Calculated properties

Compound  Space group  System  Method  Remark  Result
(0001)-oriented hcp Lu surface  -  13.4-Å-thick slab  DFT-PBEsol  -  mean NN distance 3.310 Å; vertical distance between the film's topmost and bottommost nuclei 10.65 Å; min. internuclear distance 3.300 Å
HgSTeZn  Pmm2  Sb_{Te}, 1 out of 8  DFT-PBEsol  doubtful  total spin magnetic moment of the cell 0.248 μB; largest local spin magnetic moment μ_spin 0.035 μB
beta-N4Sn3  P63/m  -  SevenNet-0 (machine-learned potential)  -  lowest zone-center optical phonon frequency (negative if imaginary) 54.11 cm-1
In2NP  R3m  -  DFT-PBE  -  D(E) averaged from about 0.4 eV below to about 0.4 eV above EF 0.102 states/eV per atom
Sc2SeTe2  P-6m2  -  PET-OMat-S (machine-learned potential)  -  enthalpy of formation -1.20 eV per atom
Au4GeSc4Sn3  P-43m  -  DFT-r2SCAN  -  Voigt–Reuss–Hill shear modulus 49.98 GPa; aggregate Young's modulus Y (VRH) 128.9 GPa; ΔH_mix relative to ScAuSn (F-43m) and ScAuGe (F-43m) 10.42 meV atom⁻¹; ν_VRH 0.289; speed of sound (longitudinal, polycrystalline) 4.374 km s⁻¹; shear sound speed (polycrystalline) 2.382 km s⁻¹
NiAs-type PtSb  -  V_{Sb} (q = 0), 32 atoms/cell  DFT-PBE  -  D(E) averaged from about 0.4 eV below to about 0.4 eV above EF 0.507 states/eV per atom
(11-20)-oriented CCaFKO3 surface  P-6m2  5.2-Å-thick slab  DFT-r2SCAN  -  calculated band gap Eg 4.62 eV
ordered Hf0.5Zr0.5H2  Imma  V_{H} (q = 0) (next to 6 H, 3 Hf and 1 Zr), 24-atom cell, chemical potentials of the pure elements  SevenNet-0 (machine-learned potential)  -  ΔEf 0.76 eV
2H-CSi  P63mc  B_{C}, 1 out of 24  DFT-r2SCAN  -  a 3.083 Å; c 5.070 Å; ⟨d⟩ from the doped site to its 4 NNs 1.932 Å; relative change in mean atomic volume 0.996 %
O6TiY3  P-62m  P_{O} (next to 2 Ti), 8.33% P substitution  DFT-r2SCAN  -  D(E) averaged from about 0.4 eV below to about 0.4 eV above EF 0.270 states/eV per atom; spin polarization near the Fermi level 54.02 %; total spin magnetic moment of the cell 0.820 μB; largest local spin magnetic moment μ_spin 0.332 μB
F2PbS2Zr  P4mm  sheet, 3L  DFT (LDA)  -  calculated band gap Eg 0.00 eV
AlClCuN  P3m1  -  PBE+D3  doubtful  hole eff. mass (directional harmonic avg.) 3.685 m_e
(10-10)-oriented GaPbY surface  P-62m  6.6-Å-thick slab  DFT-PBEsol  -  surface energy per unit area 0.88 J m⁻²
ZrSnTe4  P-3m1  Sb substituting for Sn, 1 in 4  PBE+D3(BJ)  -  ΔE_sub 0.36 eV
Si2CGe  Pmm2  In substituting for Si (next to 2 C), 1 in 16  DFT-r2SCAN  doubtful: it includes the strain energy of another functional's geometry  ΔE_sub 1.11 eV